Compound  Case  Method  Shortest bond length Hf-O [Å]  Longest bond length Hf-O [Å]  Bond length Hf-N (to the adsorbate) [Å]
hydroxylated monoclinic HfO2 (-111) facet with 2.3 terminal OH and 2.3 μ-OH groups per nm²  surface Hf atom (bonded to 6 O, and to N of the adsorbate; 1.5 Å below the adsorbate-free surface's top heavy atom; one of 2 alike) beside intact adsorbed Al(NMe2)3, coverage 0.76 per nm²  r2SCAN+rVV10  2.08  2.20  2.37